Simulation summary

Calculations on hexagonal PuIr3B2 (P6/mmm) with r²SCAN yield a magnetic moment of 0.0 μB per atom.
With r²SCAN, we obtain for ZrTi3 (P6/mmm) a magnetic moment of 0.0 μB per atom.
Calculations on orthorhombic La3NiAu3 (Imm2) with r2SCAN+rVV10 yield a magnetic moment of 0.0 μB per atom.
With r2SCAN+U, we obtain for MgTi2O4 (P41) a magnetic moment of 0.0 μB per atom.
With r2SCAN+U, we obtain for pyroxene SrMnGe2O6 a magnetic moment of 0.0 μB per atom.
With r2SCAN+D4, we obtain for Zr5As2Te4 (R-3m) a magnetic moment of 0.0 μB per atom.
Calculations on Fe3CoB4 (Pm) with r²SCAN yield a magnetic moment of 0.0 μB per atom.
Calculations on BiTh3Te2 (P4/mmm) with r2SCAN+rVV10 yield a magnetic moment of 0.0 μB per atom.
Calculations on Sb2TeSe2 (R-3m) with HSE06+D3 yield a magnetic moment of 0.0 μB per atom.
With r²SCAN, we obtain for tetragonal Bi2NiO6 (P42/mnm) a magnetic moment of 0.0 μB per atom.
With r2SCAN+U, we obtain for descloizite (lead zinc vanadate hydroxide) a magnetic moment of 0.0 μB per atom.
With r²SCAN, we obtain for tetragonal ZrNi4As2 (P42/mnm) (remark: the magnetic order is undecided) a magnetic moment of 0.1 μB per atom.